Simulation summary

SiH$_2$I$_2$ adsorbed on the mixed nickel/silicon-terminated (111) face of NiSi already covered with 6.9 chlorine atoms per square nanometer, slab cell with a surface area of 1.16 nm² by rev-vdW-DF2 (remark: it may split as it lands) => intramolecular I–Si bond length of the adsorbed species 2.46 Å, longest silicon-hydrogen bond length in the adsorbate 1.49 Å